First-principles data

Calculations on a Ge atom (bonded to 2 Si at 2.38 Å and 2 Ge at 2.42 to 2.44 Å; 4.4 Å from the defect's centre; 0.7 Å into the Si0.5Ge0.5 from the interface) at interstitial H (charge -1; 0.5 Å into the Si from the interface) in a stack of Si0.5Ge0.5 grown pseudomorphically on Si(001) with PBEsol ΔSCF on HSE06 geometries (remark: atoms' shifts narrowly missed their lab check; one small model of the interface) yield a Ge 2p binding energy shift with respect to the same atom without the defect of -0.19 eV, an initial-state term of ΔEB(Ge 2p) relative to the same atom in the defect-free model of -0.18 eV and a final-state contribution to the Ge 2p core-level shift relative to the same atom without the defect of -0.01 eV.

Calculations on a Ge atom (bonded to 1 O at 1.76 Å and 3 Ge at 2.52 to 2.67 Å; 1.4 Å from the defect's centre; 1.4 Å into the Ge from the interface) at an O vacancy (charge 0; 0.9 Å into the Ge from the interface) in a stack of GeO2 layer on the (001) surface of germanium with HSE06 ΔSCF (remark: atoms' shifts narrowly missed their lab check; one small model of the interface) yield a Ge 2p binding energy shift with respect to the same atom without the defect of -0.31 eV.

With r2SCAN ΔSCF, we obtain for Ge on La's site next to N on O's site in hexagonal La2O3 (P-3m1) (charge +2, on the O site with 4 La at 2.37 to 2.45 Å, atom: Ge with 3 O at 1.79 to 1.81 Å and 1 N at 1.86 Å, part of the defect) (remark: such values missed their lab check) a Ge 2p XPS chemical shift vs. Ge on the La site (q = +1) of -0.22 eV, a Ge 2p initial-state CLS vs. Ge_La (q = +1) of -0.01 eV and a final-state contribution to the Ge 2p core-level shift relative to Ge on the La site in charge state +1 of -0.21 eV.

With r2SCAN ΔSCF, we obtain for Sb on Si's site next to Sn on Ge's site in zinc-blende SiGe (F-43m) (an ordered alloy, charge +1, atom: Ge with 3 Si at 2.38 to 2.39 Å and 1 Sb at 2.60 Å, 2.6 Å from the defect) (remark: such values missed their lab check; one k-point can split like atoms by about 0.3 eV) a Ge 2p core-level binding energy shift from the defect-free crystal of 0.51 eV, an initial-state term of ΔEB(Ge 2p) (defective minus perfect crystal) of 0.54 eV and a core-hole screening component of the germanium 2p XPS chemical shift vs. the defect-free crystal of -0.03 eV.

Calculations on Sc substituting for Ge in argutite (GeO2) (charge -1, atom: Ge with 6 O at 1.84 to 1.93 Å, 2.9 Å from the defect) with r2SCAN ΔSCF (remark: such values missed their lab check) yield a Ge 2p core-level binding energy shift from the defect-free crystal of -0.51 eV, an initial-state term of ΔEB(Ge 2p) (defective minus perfect crystal) of -0.52 eV and a core-hole screening component of the germanium 2p XPS chemical shift vs. the defect-free crystal of 0.01 eV.

Calculations on a complex of a F interstitial and substitutional Ga in Ge (at the measured lattice, charge 0, atom: Ge with 1 F at 1.86 Å and 3 Ge at 2.42 to 2.43 Å, 1.9 Å from the defect) with HSE06 ΔSCF on r2SCAN geometries (remark: such values missed their lab check; one k-point can split like atoms by about 0.3 eV) yield a Ge 2p core-level binding energy shift from the defect-free crystal of 0.77 eV.

With PBEsol ΔSCF on HSE06 geometries, we obtain for a Ge atom (bonded to 1 Si at 2.50 Å and 2 Ge at 2.54 to 2.56 Å; 0.0 Å from the defect's centre; 0.1 Å into the Si0.25Ge0.75 from the interface) at a Ge dangling bond (backed by two Ge and one Si) (charge -1; 0.1 Å into the Si0.25Ge0.75 from the interface) in a stack of SiO2 on relaxed Si0.25Ge0.75(001) (remark: atoms' shifts narrowly missed their lab check; one small model of the interface; the alloy is an ordered stand-in) a Ge 2p XPS peak shift towards higher binding energy from the mean peak position inside defect-free Si0.25Ge0.75 of -1.04 eV, an initial-state component of the Ge 2p binding-energy shift, referenced to the average peak position inside the pristine Si0.25Ge0.75 of -1.24 eV and a final-state contribution to the Ge 2p binding-energy shift relative to the mean line inside defect-free Si0.25Ge0.75 of 0.20 eV.

With HSE06 ΔSCF, we obtain for a Ge atom (bonded to 3 Ge at 2.51 to 2.61 Å; 0.0 Å from the defect's centre; 0.2 Å into the Ge from the interface) at a Ge dangling bond (backed by three Ge) (charge -1; 0.2 Å into the Ge from the interface) in a stack of HfO2 layer on the (001) surface of germanium (remark: atoms' shifts narrowly missed their lab check; one small model of the interface) a Ge 2p binding energy shift with respect to the same atom without the defect of -0.92 eV.

Calculations on a Ge atom (bonded to 2 Si at 2.33 to 2.38 Å, 1 Al at 2.38 Å and 1 Ge at 2.42 Å; bonded to the added Al; 1.8 Å into the Si0.75Ge0.25 from the Si0.75Ge0.25/SiO2 interface at the channel's lower face) at a Si dangling bond (backed by two Ge and one O) with Al in place of the Si (charge 0; 0.7 Å into the Si0.75Ge0.25 from the Si0.75Ge0.25/SiO2 interface at the channel's lower face) in a stack of HfO2/SiO2 bilayer on (001)-oriented Si0.75Ge0.25 epitaxially strained to the Si lattice with PBEsol ΔSCF on HSE06 geometries (remark: atoms' shifts narrowly missed their lab check; one small model of the interface; the alloy is an ordered stand-in) yield a Ge 2p XPS peak shift towards higher binding energy from the mean peak position inside defect-free Si0.75Ge0.25 of -0.23 eV, an initial-state component of the Ge 2p binding-energy shift, referenced to the average peak position inside the pristine Si0.75Ge0.25 of -0.25 eV and a final-state contribution to the Ge 2p binding-energy shift relative to the mean line inside defect-free Si0.75Ge0.25 of 0.02 eV.